Calculated properties

[hybrid DFT (HSE06)] Ga2Al3As5 in Cm: shortest Al nearest-neighbour distance = 2.458 Å, maximum first-shell Al–neighbour separation r_max = 2.462 Å
[hybrid DFT (HSE06)] In4Al3P6Sb in Cm, No. 8: shortest Al nearest-neighbour distance = 2.365 Å, maximum first-shell Al–neighbour separation r_max = 2.603 Å
[DFT (r2SCAN)] Cu4AlGaS6 in Cm, No. 8: shortest Al nearest-neighbour distance = 2.249 Å, maximum first-shell Al–neighbour separation r_max = 2.289 Å
[hybrid DFT (HSE06)] GaAl3P3Sb in Cm, No. 8: shortest Al nearest-neighbour distance = 2.360 Å, maximum first-shell Al–neighbour separation r_max = 2.597 Å
[DFT-PBEsol] InAlSTe in Pm: shortest Al nearest-neighbour distance = 2.303 Å, maximum first-shell Al–neighbour separation r_max = 2.716 Å
[r2SCAN+rVV10] AlB2N3 in Cm: shortest Al nearest-neighbour distance = 1.824 Å, maximum first-shell Al–neighbour separation r_max = 1.924 Å